compound  space group  case  method  remark  result
α-aluminium oxide  -  gold atom occupying an aluminum lattice site (AuAl), charge 0, spin 1, about C3 symmetry, nucleus: O with 4 Al at 1.85 to 1.97 Å, 4.75 Å from the atom with the most spin, mean of 3 alike  r2SCAN on HSE06 geometries  -  ¹⁷O quadrupolar coupling constant C_Q 2.47 MHz; Voronoi spin population of the atom 0.011 electrons
MgO  Fm-3m  S on O's site, charge +3, spin 1/2, about C1 symmetry  DD-PBE0 on HSE06 geometries  this charge is never the stable one  spin population summed over all Mg atoms 0.02 electrons; spin population summed over all O atoms 0.59 electrons; spin population summed over all S atoms 0.39 electrons
gaseous C6H6  -  name: benzene  binary-encounter-Bethe (BEB) theory on G0W0 levels//ωB97X-D3(BJ)  not checked against measurements  electron-impact total ionization cross section (TICS) at 10 eV 0.215 Å²; electron-impact total ionization cross section (TICS) at 12 eV 0.882 Å²; electron-impact total ionization cross section (TICS) at 15 eV 2.37 Å²; electron-impact total ionization cross section (TICS) at 20 eV 5.40 Å²; electron-impact total ionization cross section (TICS) at 30 eV 9.93 Å²; electron-impact total ionization cross section (TICS) at 50 eV 13.5 Å²
otherwise clean germanium (001)-(2×1) surface  -  reaction PHC(CH3)3* → PC(CH3)3* + H* (decomposition of an adsorbed fragment; the group's H moves to a surface Ge atom that is three or more bonds from its site, and its P atom bonds to a surface Ge atom that is two bonds from its site) at the two atoms of one dimer (Ge-PHC(CH3)3 and Ge-H), A = 2.56 nm² per surface cell  transition-state theory on r2SCAN+rVV10  this method missed its lab check on barriers  common logarithm of the reaction rate constant over the barrier (s⁻¹) at T = 300 °C 2.2; common logarithm of the reaction rate constant over the barrier (s⁻¹) at T = 400 °C 3.7; common logarithm of the reaction rate constant over the barrier (s⁻¹) at T = 500 °C 4.9